DFT results

the aqueous cleavage of the Ga-P bond of Ga(OH)2(H2O)-PH2 (a cluster model of GaP) by HF2⁻, 3 further explicit waters, etchant at 1 mol/L, a path on which the metal first binds the new group / LC-ωPBE-D3(BJ)/SMD//B3LYP-D4 (remark: this method missed its lab check; the change with temperature is unreliable; the metal has fewer neighbors than in many solids, so may react far more easily than its film; the metal may hold too few waters; ωB97M-V's barriers on metals are below measured ones) / log10 of the Eyring rate constant per bond (s⁻¹) at 80 °C and 1 M etchant: 3.8
surface reaction Ru(acac)2(ads) → Ru(CH3C(O)CHC(CH2)O)(acac)(ads) + H(ads) on Ru(10-15), acac: acetylacetonate / rev-vdW-DF2 (remark: this method missed its lab check) / reaction barrier measured from the adsorbed reactant: 0.31 eV